Gd,Ti-codoped polar orthorhombic (Pca2_1) Hf0.5Zr0.5O2 with Gd on 12.5% and Ti on 6.25% of the cation sites and compensating vacancies on 3.12% of the O sites, zero pressure, one Hf13Zr13Gd4Ti2O62 SQS / r2SCAN+rVV10 (remark: the polar phase is strongly distorted) / mean Bader charge of Gd: 2.21 e / mean Bader charge of Hf: 2.72 e / mean Bader charge of Zr: 2.68 e / mean Bader charge of Ti: 2.33 e / mean Bader charge of O: -1.35 e
tetragonal (P42/nmc) Hf0.5Zr0.5O2 with Gd on 12.5% of the cation sites and compensating vacancies on 3.12% of the O sites, clamped to the polar phase's (001) plane at -2% biaxial strain, in its own lowest orientation, one quasi-random Hf14Zr14Gd4O62 cell / r2SCAN+rVV10 (remark: the tetragonal cell is distorted, and is tetragonal only on average; nearer to cubic than to tetragonal) / mean Bader charge of Gd: 2.21 e / mean Bader charge of Hf: 2.72 e / mean Bader charge of Zr: 2.69 e / mean Bader charge of O: -1.36 e
polar orthorhombic (Pca21) Hf0.5Zr0.5O2 with Gd on 6.25% of the cation sites and compensating vacancies on 1.56% of the O sites, stress-free, one quasi-random Hf15Zr15Gd2O63 cell / r2SCAN+rVV10 / mean Bader charge of Gd: 2.20 e / mean Bader charge of Hf: 2.73 e / mean Bader charge of Zr: 2.69 e / mean Bader charge of O: -1.36 e
P42/nmc-phase Hf0.5Zr0.5O2 whose cation sites are 6.25% Gd and whose O sites are 1.56% vacant, the vacancies compensating the dopant, on a (001) polar-phase template at +1% epitaxial strain, in its own energetically favored orientation, one Hf15Zr15Gd2O63 quasirandom configuration / r2SCAN+rVV10 (remark: the tetragonal cell is distorted, and is tetragonal only on average) / mean Bader charge of Gd: 2.22 e / mean Bader charge of Hf: 2.73 e / mean Bader charge of Zr: 2.69 e / mean Bader charge of O: -1.36 e